DFT results

Bi impurity in Ti (P6$_{3}$/mmc, No. 194) was studied in RPBE on r2SCAN geometries (remark: the same calculation in r2SCAN missed its lab check on differences between solutes), where its activation energy for vacancy-mediated diffusion at equilibrium, referenced to the most stable site equals 2.37 eV. Be impurity in Au (Fm-3m, No. 225) was studied in PBEsol on r2SCAN geometries (remark: the same calculation in r2SCAN missed its lab check on differences between solutes), where its activation energy for vacancy-mediated diffusion at equilibrium, referenced to the most stable site equals 0.76 eV.